Simulation summary

| Formula | Case | Method | Remark | Result |
|---|---|---|---|---|
| the aqueous oxidation of the Al-As bond of AlCl2(H2O)-AsH2 (a cluster model of AlAs) by H2O2 | 3 further explicit waters, etchant at 1 mol/L, multistep oxidation | ωB97M-V/C-PCM//B3LYP-D4 | this method missed its lab check; includes the metal's uptake of water; the metal may hold too few waters | ΔG of INT3 vs. separated reactants (bond intact, new ligand other than H2O on the metal, 25 °C) -52.7 kJ/mol; Gibbs free energy of the product complex relative to the separated reactants at 25 °C -397.3 kJ/mol |
| initially bare Si(111), with adatoms and rest atoms (2×2), after adsorbing 2.6 Br per nm² | removal of one surface atom as SiBr2(g), 1.53 nm² cell | rev-vdW-DF2//r²SCAN+rVV10 | not checked against measurements; an upper bound | ΔE_rem (minimum over sites found, any ligands supplied by the surface) 3.84 eV |
| intermediate in aqueous OH⁻ cleavage of the Si-N bond of Si(NH2)3-NH2, a Si3N4 cluster model | no further explicit waters, etchant at 1 mol/L, associative path; at this point: adduct | ωB97M-V/SMD//B3LYP-D4 | - | Si–N(leaving group) Wiberg bond index 0.72; intrinsic atomic orbital partial charge on the central silicon atom 1.68 e; intrinsic atomic orbital (IAO) charge of the departing nitrogen -1.06 e; Wiberg bond index of the newly formed Si–O bond 0.48 |
| isolated Cu adatom on monolayer WSe2 under 3% biaxial tensile strain | - | rev-vdW-DF2 | the same calculation in r2SCAN+rVV10 missed its lab check on metal adatoms | Ead, free-atom reference (negative for exothermic adsorption) -1.089 eV |
| TiN(001)–monoclinic HfO2(010)–TiN(001) sandwich structure | O atom (bonded to 2 Hf at 2.00 to 2.09 Å and 1 Ti at 2.02 Å; 2.7 Å from the defect's centre; 2.0 Å into the monoclinic HfO2(010) from the electrode's outer plane) at an O vacancy (2.2 Å into the monoclinic HfO2(010) from the electrode's outer plane) in a stack | r²SCAN | one small model of the interface; the stack has a lower, rebuilt form | ground-state Bader charge of O -1.32 e; number of extra electrons on the core-ionised atom in bands within approximately 1 eV of the Fermi level 0.00 |
| CH3CCH2_ads → CH3CCH_ads + H_ads on aluminum-terminated Ni2Al3(10-11) | - | rev-vdW-DF2 | - | r(C···H) of the scissile bond in the transition structure 1.75 angstrom; TS imaginary mode frequency with a frozen slab (absolute value) 706 cm^-1; net Bader charge of the adsorbate at the transition state -2.37 e; ZPE correction to the forward barrier -0.11 eV |
| hydroxylated monoclinic HfO2(-111), with 2.3 terminal OH and 2.3 bridging OH per nm² | I atom (bonded to Hf of the surface) of intact adsorbed SiI4, coverage 0.76 per nm² | PBEsol ΔSCF on r²SCAN+rVV10 geometries | not checked against measurements; partly dissociated, with a bond stretched by over 18%; at best metastable, as a reacted form is lower | I 3d5/2 binding energy minus that of I bonded to Si in gaseous SiI4 -2.42 eV |
| amorphous gallium zinc oxide with an atomic Ga:Zn ratio of 5:1 | O atom (bonded to 2 Ga and 1 Zn; to 2 Ga and 2 Zn without the defect; 2.49 Å from the defect) at an O vacancy holding one H (charge +1; as H on metal; the missing O was bonded to 3 Ga; nearest metals Ga at 1.6 Å, Ga at 2.0 Å, Ga at 3.0 Å, Ga at 3.1 Å and Zn at 3.3 Å) | r²SCAN | such values missed their lab check; a learned potential made the glass; includes a lasting rearrangement of the glass | nuclear quadrupole coupling constant C_Q of ¹⁷O 4.94 MHz; quadrupolar asymmetry parameter ηQ 0.43 |